Simulation summary

According to HSE06+D3(BJ), Te4AsP3Se2 in Cm, monoclinic (remark: doubtful: it includes the strain energy of another functional's geometry) has a mixing energy relative to Te2As2Se and Te2P2Se in the R-3m structure of 5.174 meV per atom. According to r²SCAN+D3(BJ), Te2AsPSe in C2/m, monoclinic (remark: doubtful: the cell and its end members may not have kept one structure) has a mixing energy relative to Te2As2Se and Te2P2Se in the R-3m structure of 7.476 meV per atom.